DFT results

## Ru$_3$Zr$_2$Hf (P4/mmm, tetragonal)
OFR2 results
formation enthalpy: -0.71 eV per atom

## GeZr$_3$C$_3$Sn (Amm2, orthorhombic)
PET-MAD-S 1.6 (machine-learned potential) results
remark: without LO-TO splitting
top zone-centre optical mode: 607 cm-1

## GaAl$_3$Mn$_4$La$_2$C$_2$ (I4mm, tetragonal)
PBEsol results
DOS within ~0.4 eV of E$_F$: 0.593 states/eV per atom
spin polarisation near the Fermi level: -18.01 %
Hill shear modulus: 102.9 GPa
Young's modulus (Voigt–Reuss–Hill average): 248.0 GPa
frequency of the highest optical mode at Γ in the computed cell: 633.5 cm-1
maximum spin magnetic moment on a single atom: 0.877 μB

## Pd$_2$Pt$_8$WCr (Fmmm, orthorhombic)
PBEsol results
total magnetic moment per atom: 0.12 Bohr magnetons per atom

## NiPt$_2$Nb (C2/m, monoclinic)
LDA results
total magnetic moment per atom: 0.00 Bohr magnetons per atom

## InKC$_2$O$_6$ (R-3, rhombohedral)
r2SCAN results
static k value: 6.9

## Hf$_4$SrBa$_3$O$_{12}$ (Amm2, orthorhombic), +3.6% (001) biaxial strain
HSE06 results
calculated minimum direct energy gap: 4.933 eV

## SiSO (I2$_1$2$_1$2$_1$, orthorhombic)
PET-OMAD-S (machine-learned potential) results
remark: doubtful: the cell and its end members may not have kept one structure
enthalpy of mixing ΔH$_{mix}$ from the I-42d end members SiS$_2$ and SiO$_2$: 88.36 meV per atom

## Ti$_3$ZrB$_4$ (Pmm2, orthorhombic)
PBEsol results
volume per atom: 11.1 Å3/atom

## Pt$_3$Se$_4$TeS (Cm, monoclinic)
r²SCAN+rVV10 results
remark: doubtful: it includes the strain energy of another functional's geometry
enthalpy of mixing ΔH$_{mix}$ from the C2/m end members Pt$_3$Se$_4$Te$_2$ and Pt$_3$Se$_4$S$_2$: 7.918 meV per atom

## In$_3$Al$_2$LaTe$_6$ (Cm, monoclinic)
PET-OMat-S (machine-learned potential) results
Hill shear modulus: 12.14 GPa
Young's modulus (Voigt–Reuss–Hill average): 31.85 GPa
frequency of the highest optical mode at Γ in the computed cell: 237.8 cm-1
enthalpy of mixing ΔH$_{mix}$ from the R3m end members LaInTe$_2$ and AlInTe$_2$: 45.20 meV per atom
Poisson's ratio (Voigt–Reuss–Hill average): 0.312
polycrystalline longitudinal sound velocity: 2.817 km/s

## RhRuMnGe (F-43m, cubic)
PBEsol results
formation enthalpy: -0.32 eV per atom

## Nb$_2$AgB$_6$ (P6/mmm, hexagonal)
PBEsol results
remark: without LO-TO splitting
top zone-centre optical mode: 860 cm-1

## Bi$_2$S$_3$ (R-3c, rhombohedral), uniaxial [0001] strain of +0.8%
HSE06 results
remark: without LO-TO splitting
top zone-centre optical mode: 296 cm-1

## Zr2RuGe (P21/m)
r2SCAN results
remark: without LO-TO splitting
top zone-centre optical mode: 232 cm-1

## InAl$_5$P$_3$Bi$_3$ (P3m1, trigonal)
LAK results
calculated E$_g$: 0.00 eV